PET-OMat-S (machine-learned potential) run on Mn3Fe8Co intermetallic (space group R32, No. 155) finished: bulk modulus B = 175 GPa
PET-MAD-S 1.6+D3(BJ) (machine-learned potential) run on yttrium scandium indium nitride (YSc3In2N6) (space group Pmm2, No. 25) finished: bulk modulus B = 190 GPa
PET-OMat-S (machine-learned potential) run on Fe2Co3Ni3 intermetallic (space group Fmmm, No. 69) finished: bulk modulus B = 183 GPa
RPBE run on CdHgS2 (space group P-4m2) finished: bulk modulus B = 47 GPa